Computed values

RuRhP in F-43m; PBEsol; average DOS within approximately ±0.2 eV of the Fermi level: 0.973 states/eV per atom; mean Fermi velocity ⟨vF⟩: 4.657 10⁵ m/s; Hill-averaged shear modulus GH: 77.78 GPa; isotropic Young's modulus in the Voigt–Reuss–Hill (VRH) scheme: 212.0 GPa; elastic constant C11: 488.6 GPa; elastic constant C12: 142.4 GPa
Re5Si in Cmmm, on the lattice of Re5Ga; HSE06; average DOS within approximately ±0.2 eV of the Fermi level: 0.695 states/eV per atom
Ca8Co in Fm-3m; LDA (remark: doubtful); average DOS within approximately ±0.2 eV of the Fermi level: 0.641 states/eV per atom
NaRuBiSbO6 in R3, -1.2% biaxial strain in the (0001) plane; r²SCAN; average DOS within approximately ±0.2 eV of the Fermi level: 0.427 states/eV per atom; spin polarisation in the vicinity of the Fermi level: -100 %; largest local magnetic moment (spin contribution): 0.814 Bohr magnetons; elastic strain energy: 3.094 meV/atom; mean biaxial stress (tension positive): -2.999 GPa
W2SnS6 in P3m1, -3% biaxial strain in the (0001) plane; vdW-DF2; average DOS within approximately ±0.2 eV of the Fermi level: 0.122 states/eV per atom
Rh2Pd3 in R-3m, at 6 GPa; LDA; average DOS within approximately ±0.2 eV of the Fermi level: 1.689 states/eV per atom
Ti4GeC2P in P-6m2, +0.5% uniaxial strain along [11-20]; PBEsol; average DOS within approximately ±0.2 eV of the Fermi level: 0.385 states/eV per atom; elastic strain energy: 0.263 meV/atom; uniaxial stress (tension positive): 1.308 GPa
CoNi5Si3 in Amm2; OFR2; average DOS within approximately ±0.2 eV of the Fermi level: 0.476 states/eV per atom
Zr3Rh2PdAlIn2 in Amm2, +1% biaxial strain in the (001) plane; PBEsol; average DOS within approximately ±0.2 eV of the Fermi level: 0.537 states/eV per atom; elastic strain energy: 2.351 meV/atom; mean biaxial stress (tension positive): 2.047 GPa
Ti3Mo4 in I4/mmm, at 10 GPa; optB88-vdW; average DOS within approximately ±0.2 eV of the Fermi level: 1.056 states/eV per atom
Ta5Nb in P-3m1, -1.5% uniaxial strain along [0001]; r²SCAN; average DOS within approximately ±0.2 eV of the Fermi level: 1.193 states/eV per atom; elastic strain energy: 2.604 meV/atom; uniaxial stress (tension positive): -2.955 GPa
HgAsP in R3m; LDA; average DOS within approximately ±0.2 eV of the Fermi level: 0.049 states/eV per atom
Sr2Ca3Ir2 in C2/m; HSE06; average DOS within approximately ±0.2 eV of the Fermi level: 0.408 states/eV per atom; Hill-averaged shear modulus GH: 17.58 GPa; isotropic Young's modulus in the Voigt–Reuss–Hill (VRH) scheme: 45.05 GPa; Poisson's ratio (Voigt–Reuss–Hill average): 0.281; longitudinal sound velocity vl (polycrystalline): 3.261 km/s; shear sound speed (polycrystalline): 1.798 km/s
Ta7W in C2/m, +4.5% shear strain between [010] and [001]; PBEsol; average DOS within approximately ±0.2 eV of the Fermi level: 1.123 states/eV per atom; elastic strain energy: 7.848 meV/atom; shear component of the stress tensor: 3.299 GPa
ZnBiP in P3m1; r²SCAN; average DOS within approximately ±0.2 eV of the Fermi level: 0.364 states/eV per atom; mean Fermi velocity ⟨vF⟩: 8.243 10⁵ m/s
L12 TiAl3, -3% uniaxial strain along [110]; revTPSS; average DOS within approximately ±0.2 eV of the Fermi level: 0.574 states/eV per atom; mean Fermi velocity ⟨vF⟩: 5.142 10⁵ m/s; elastic strain energy: 10.39 meV/atom; uniaxial stress (tension positive): -7.057 GPa
RuB in P-6m2; OFR2; average DOS within approximately ±0.2 eV of the Fermi level: 0.273 states/eV per atom; mean Fermi velocity ⟨vF⟩: 6.666 10⁵ m/s
Zr2S in P63/mmc, at 10 GPa; r2SCAN+SOC; average DOS within approximately ±0.2 eV of the Fermi level: 0.379 states/eV per atom
CrRuBr6 in C2/m; r2SCAN+rVV10; average DOS within approximately ±0.2 eV of the Fermi level: 0.327 states/eV per atom; spin polarisation in the vicinity of the Fermi level: -52.79 %; largest local magnetic moment (spin contribution): 3.348 Bohr magnetons
HfZr3Mo2Si4 in Amm2, +2% biaxial strain in the (001) plane; PBEsol; average DOS within approximately ±0.2 eV of the Fermi level: 0.378 states/eV per atom; elastic strain energy: 13.62 meV/atom; mean biaxial stress (tension positive): 6.297 GPa
OsCoSn4 in I422; PBEsol; average DOS within approximately ±0.2 eV of the Fermi level: 0.567 states/eV per atom
Bi2AsTe in R-3m; optB86b-vdW (remark: doubtful); average DOS within approximately ±0.2 eV of the Fermi level: 0.634 states/eV per atom; mean Fermi velocity ⟨vF⟩: 8.900 10⁵ m/s
RhCu5 in P-3m1; rev-vdW-DF2; average DOS within approximately ±0.2 eV of the Fermi level: 0.551 states/eV per atom
Pt2ZnSi2 in P-3m1, at 8 GPa; HSEsol; average DOS within approximately ±0.2 eV of the Fermi level: 0.215 states/eV per atom; elastic constant C11: 157.9 GPa; elastic constant C12: 296.5 GPa; elastic constant C13: 194.0 GPa; elastic constant C33: 294.2 GPa; elastic constant C44: 44.83 GPa